Calculated properties

With PBE+D3(BJ), we obtain for a (001)-oriented surface of alpha-cristobalite silica (t_film = 5.3 Å) (remark: doubtful: it includes the strain energy of another functional's geometry) an E_surf of 2.1 J/m2. Experimentally, SiO2 (phase not stated) has a mean surface energy of 0.287 J/m². With PBE+D3, we obtain for a (11-20)-oriented surface of S2SeZn3 [P3m1] (t_film = 5.8 Å) an E_surf of 0.7 J/m2. With DFT-LDA, we obtain for a (101)-oriented surface of PtCuAl4 intermetallic [P4/mmm] (t_film = 6.7 Å) (remark: doubtful: it includes the strain energy of another functional's geometry) an E_surf of 1.3 J/m2. Calculations on a (010)-oriented surface of AsFe2S2Sb [Pc] (t_film = 17.4 Å) with MACE-MPA-0 (machine-learned potential) yield an E_surf of 0.8 J/m2. With GGA-PBE, we obtain for a (101)-oriented surface of thallium monoselenide [I4/mcm] (t_film = 10.3 Å) (remark: doubtful: it includes the strain energy of another functional's geometry) an E_surf of 0.2 J/m2. With revPBE, we obtain for a (0001)-oriented surface of indium [P6_3/mmc] (t_film = 13.8 Å) (remark: doubtful: it includes the strain energy of another functional's geometry) an E_surf of 0.3 J/m2. Measurements on In (I4/mmm) find a mean surface energy of 0.63 J/m² (generally measured just below melting point). Calculations on a (100)-oriented surface of zinc metasilicate [C2/m] (t_film = 17.8 Å) with MACE-MPA-0 (machine-learned potential) yield an E_surf of 1.4 J/m2. With r²SCAN, we obtain for the (110) surface of Ti2RuCu [P4/mmm] (8.6 Å film) an E_surf of 2.1 J/m2. With PET-MAD-S 1.6 (machine-learned potential), we obtain for a (100)-oriented surface of osmium disulfide [Pnnm] (t_film = 4.5 Å) an E_surf of 2.2 J/m2. Calculations on the (11-20) surface of InGaPAs [R3m] (8.3 Å film) with DFT-LDA (remark: doubtful: it includes the strain energy of another functional's geometry) yield an E_surf of 0.6 J/m2. Calculations on a (10-10)-oriented surface of Mg3Zn2CdTe6 (magnesium zinc cadmium telluride) [P31m] (t_film = 13.4 Å) with GGA-PBEsol yield an E_surf of 0.3 J/m2. With rigid-ion Morse (force field), we obtain for the (001) surface of Ruddlesden-Popper Ba2ZrO4 [I4/mmm] (20.2 Å film) an E_surf of 0.6 J/m2. Calculations on the (100) surface of HfO2 [P42/nmc] (3.6 Å film) with GGA-PBEsol yield an E_surf of 1.0 J/m2. Calculations on a (100)-oriented surface of IrPdSi2 (iridium palladium silicide) [Pmn2_1] (t_film = 5.2 Å) with PET-OMat-S (machine-learned potential) yield an E_surf of 1.7 J/m2. Calculations on a (11-20)-oriented surface of CN2Nb3 [P-6m2] (t_film = 9.0 Å) with MACE-MPA-0 (machine-learned potential) yield an E_surf of 2.2 J/m2. Calculations on a (100)-oriented surface of ZrMoTe8 (zirconium molybdenum telluride) [P422] (t_film = 13.1 Å) with revPBE (remark: doubtful: it includes the strain energy of another functional's geometry) yield an E_surf of 0.1 J/m2.